formula & space group & system & functional & remark & result \\
\hline
quartz (silicon(IV) oxide) & P3_221 & carbon-lithium pair (C_Si–Li_i), charge 0, C1 symmetry, local vibrational mode: the highest of 3, mainly a stretch of O-C & HSE06 at r²SCAN's lattice & its lab check passed, but had no case like this & harmonic vibrational frequency 1382 cm⁻¹ \\
otherwise hydrogen-saturated 2×1 silicon (001) surface & - & band of the Ge-Si stretch of SiH3 bonded to Ge (2 modes per cell) at the reacting site after the step Si2H6(g) → SiH3* + SiH3* (at the two atoms of one dimer (bare Ge and bare Ge)), 2.4 nm² cell & PBEsol & the product may have lower forms & intensity-weighted average harmonic wavenumber 341 cm⁻¹ \\